Simulation summary

Formula  System  Method  Remark  Result
clean (0001) surface of ruthenium  reaction Ru(acac)3 → Ru(acac)2* + acac* (Ru(acac)3 = tris(acetylacetonato)ruthenium) at a full inhibitor layer of bis(dimethylamino)dimethylsilane (bound by SiMe2(NMe2)2 → SiC6H17N2* + ½ H2; 1.9 per nm²), less one molecule per cell,, 1.57 nm² cell, gas at 10 Pa  transition-state theory on optB88-vdW//r2SCAN+rVV10  not checked against measurements; from a constrained structure, not a true saddle; the product can fall back, so it assumes a further step that takes 1 s; the top may be a constrained point on the way into the layer; with estimated vibrations  log10(net TOF / s⁻¹) at 150 °C, without competing reactions -10.2; log10(net TOF / s⁻¹) at 250 °C, without competing reactions -8.3; log10(net TOF / s⁻¹) at 350 °C, without competing reactions -8.1
amorphous HfO2 with 6.7 F per nm²  reaction [C4H9S]* + Ru(tmm)(CO)3 → [C4H9S]Ru(tmm)(CO)2* + CO (Ru(tmm)(CO)3 = tricarbonyl(trimethylenemethane)ruthenium) at a full inhibitor layer of butanethiol (bound by BuSH + F* → C4H9S* + HF; 4.2 per nm²), 1.19 nm² cell, gas at 10 Pa  transition-state theory on rev-vdW-DF2//r2SCAN+rVV10  not checked against measurements; an unconfirmed saddle; one patch of a glass that a learned potential made; the slab has a lower form; with estimated vibrations  log10(net TOF / s⁻¹) at 150 °C, without competing reactions -22.8; log10(net TOF / s⁻¹) at 250 °C, without competing reactions -18.6; log10(net TOF / s⁻¹) at 350 °C, without competing reactions -15.8
bare TiN(100)  reaction [C3H4F3S]* + Ru(tmm)(CO)3 → [C3H4F3S]Ru(tmm)(CO)2* + CO (Ru(tmm)(CO)3 = tricarbonyl(trimethylenemethane)ruthenium) at a full inhibitor layer of CF3C2H4SH (bound by CF3C2H4SH → C3H4SF3* + ½ H2; 5.6 per nm²), 1.78 nm² cell, gas at 10 Pa  transition-state theory on rev-vdW-DF2//r2SCAN+rVV10  not checked against measurements; from a constrained structure, not a true saddle; the final products' energy is unknown; with estimated vibrations  log10(net TOF / s⁻¹) at 150 °C, without competing reactions -100.6; log10(net TOF / s⁻¹) at 250 °C, without competing reactions -81.9; log10(net TOF / s⁻¹) at 350 °C, without competing reactions -69.1
clean (111) surface of copper  reaction [C2H3O2]* + HfCpCl3 → Cl* + [C2H3O2]Hf(C5H5)Cl2* (HfCpCl3 = trichloro(cyclopentadienyl)hafnium) at a full inhibitor layer of acetic acid (bound by AcOH → C2H3O2* + ½ H2; 6.7 per nm²), 1.48 nm² cell, gas at 10 Pa  transition-state theory on optB88-vdW//r2SCAN+rVV10  not checked against measurements; the product can fall back, so it assumes a further step that takes 1 s; with estimated vibrations  log10(net TOF / s⁻¹) at 150 °C, without competing reactions -7.7; log10(net TOF / s⁻¹) at 250 °C, without competing reactions -6.6; log10(net TOF / s⁻¹) at 350 °C, without competing reactions -7.2
clean (110) surface of tungsten  reaction AlMe3 → AlMe2* + Me* (AlMe3 = trimethylaluminium) at a full inhibitor layer of aniline (bound by aniline → C6H6N* + ½ H2; 2.7 per nm²), less one molecule per cell,, 1.48 nm² cell, gas at 10 Pa  transition-state theory on optB88-vdW//r2SCAN+rVV10  not checked against measurements; the product can fall back, so it assumes a further step that takes 1 s; with estimated vibrations  log10(net TOF / s⁻¹) at 150 °C, without competing reactions 1.3; log10(net TOF / s⁻¹) at 250 °C, without competing reactions 1.1; log10(net TOF / s⁻¹) at 350 °C, without competing reactions 0.0
clean (0001) surface of cobalt  reaction C4H10O3P* → C4H10O2P* + O* at a full inhibitor layer of butylphosphonic acid (bound by BuPO3H2 → PC4H10O3* + ½ H2; 5.4 per nm²), 1.47 nm² cell  transition-state theory on r2SCAN+rVV10  this method missed its lab check on layers' densities and losses; faster ways of decomposing weren't searched; the product can fall back, so it assumes a further step that takes 1 s; the products may lie far above their lowest places; with estimated vibrations  log10(net TOF / s⁻¹) at 150 °C, without competing reactions -15.2; log10(net TOF / s⁻¹) at 250 °C, without competing reactions -12.3; log10(net TOF / s⁻¹) at 350 °C, without competing reactions -10.4; log10(net TOF / s⁻¹) at 450 °C, without competing reactions -9.0
a-SiO2 with a surface OH coverage of 4.1 per nm²  reaction O-H* + MoO2Cl2 → O-MoO2Cl* + HCl at a full inhibitor layer of phenol (bound by phenol + OH* → C6H5O* + H2O; 4.1 per nm²), less one molecule per cell,, 1.45 nm² cell, gas at 10 Pa  transition-state theory on optB88-vdW//r2SCAN+rVV10  not checked against measurements; one patch of a glass that a learned potential made; the slab has a lower form; with estimated vibrations  log10(net TOF / s⁻¹) at 250 °C, without competing reactions -9.2; log10(net TOF / s⁻¹) at 400 °C, without competing reactions -7.3; log10(net TOF / s⁻¹) at 550 °C, without competing reactions -6.1
a-Al2O3 with a surface OH coverage of 7.2 per nm²  reaction [C6H6N]* + ZnEt2 → Et* + [C6H6N]ZnEt (ZnEt2 = diethylzinc) at a full inhibitor layer of aniline (bound by aniline + OH* → C6H6N* + H2O; 4.5 per nm²), 1.11 nm² cell, gas at 10 Pa  transition-state theory on ωB97M-V//r2SCAN+rVV10  not checked against measurements; a higher saddle may lie on the way; one patch of a glass that a learned potential made; the slab has a lower form; with estimated vibrations  log10(net TOF / s⁻¹) at 150 °C, without competing reactions -23.3; log10(net TOF / s⁻¹) at 250 °C, without competing reactions -19.1; log10(net TOF / s⁻¹) at 350 °C, without competing reactions -16.2
a-Si3N4 with 4.3 F/nm² and 4.3 NH/nm²  reaction Ru(EtCp)2 → Ru(EtCp)* + EtCp* (opening one of the surface's Si-N bonds; Ru(EtCp)2 = bis(ethylcyclopentadienyl)ruthenium), 1.16 nm² cell, gas at 10 Pa  transition-state theory on rev-vdW-DF2//r2SCAN+rVV10  this method missed its lab check on sticking probabilities; crowded by its periodic images; its edge-sharing tetrahedra may be unusually reactive; one patch of a glass that a learned potential made; the product can fall back, so it assumes a further step that takes 1 s; the slab has a lower form; with estimated vibrations  log10(net TOF / s⁻¹) at 150 °C, without competing reactions -34.5; log10(net TOF / s⁻¹) at 250 °C, without competing reactions -30.5; log10(net TOF / s⁻¹) at 350 °C, without competing reactions -27.8; log10(net TOF / s⁻¹) at 450 °C, without competing reactions -25.8